YInO3 (Pnma) by r2SCAN => bulk modulus B0 165 GPa
Ca-Ti-Rh compound CaTi₂Rh₃ (#123) by PBEsol => bulk modulus B0 128 GPa
BaCo2P2 (I4/mmm) by r2SCAN => bulk modulus B0 89 GPa
sodium chromium selenide NaCrSe₂ (#166) by r²SCAN+rVV10 => bulk modulus B0 56 GPa
Lu2Mn12P7 (P-6) by r2SCAN => bulk modulus B0 88 GPa
ScCo2Ni2InSn2 (P-4m2) by r2SCAN => bulk modulus B0 123 GPa
PtGeTe (#198) by r²SCAN+rVV10 => bulk modulus B0 127 GPa
Cr3Ni12Zn (P4/mmm) by r2SCAN => bulk modulus B0 186 GPa
tantalum cobalt aluminum carbide Ta₃CoAl₂C (#227) by r2SCAN => bulk modulus B0 229 GPa
Zr4CuO2 (Cmcm) by r2SCAN => bulk modulus B0 172 GPa
BaAg2SnS4 (I222) by r2SCAN => bulk modulus B0 38 GPa
beta′-MoO₃ by r2SCAN => bulk modulus B0 34 GPa
scandium molybdenum oxide ScMoO₄ (#12) by r2SCAN => bulk modulus B0 204 GPa
K-Bi compound K₃Bi₂ (#15) by r²SCAN+rVV10 => bulk modulus B0 15 GPa
Ag4Sn3Se8 (R-3m) by r²SCAN+rVV10 => bulk modulus B0 61 GPa
Nb-W compound NbW₄ (#87) by r2SCAN => bulk modulus B0 288 GPa